{"compound": "PDMAT/bare Ta(110)", "system": "coverage 0.81 per nm², intact", "method": "r2SCAN+rVV10", "remark": "partly dissociated, with a bond stretched by over 18%; at best metastable, as a reacted form is lower in r2SCAN+rVV10", "length of the shortest adsorbate-to-surface C-Ta bond [Å]": 2.67, "length of the shortest adsorbate-to-surface N-Ta bond [Å]": 2.21, "length of the shortest adsorbate-to-surface H-Ta bond [Å]": 2.17, "largest adsorption-induced change in Ta-N bond length [Å]": 0.488, "largest adsorption-induced change in C-N bond length [Å]": 0.029, "largest adsorption-induced change in C-H bond length [Å]": 0.023}